Calculated properties

PtPdSi [Pnma]
functional: the RPA on formation and cohesion (on PBEsol's orbitals)
RPA formation energy: -0.72 eV atom⁻¹

LuAlF6 [P-31c]
functional: r²SCAN
average volume per atom: 13 Å³/atom

Hf₂Si₂SeS [P4/nmm]
functional: r²SCAN
average volume per atom: 17 Å³/atom

K2Co(CO3)2 [R-3m]
functional: r²SCAN
bulk elastic modulus: 67 GPa

YLuNa₂S₄ [R3̄m]
functional: r²SCAN
average volume per atom: 22 Å³/atom

manganese fluorosilicate (MnSiF₆) [P6₃/m], transition: Néel
functional: r2SCAN+U fit to orders, Monte Carlo
Néel temperature TN from a fit to the energies of magnetic orderings: 1 K

Mn₃YBa₄O₁₂ [R3̄m]
functional: r2SCAN+U
remark: the magnetic order is undecided
total magnetic moment per atom: 0.0 μB/atom

Th₃O₄TeSe [I4mm]
functional: HSE
calculated minimum direct band gap: 1.68 eV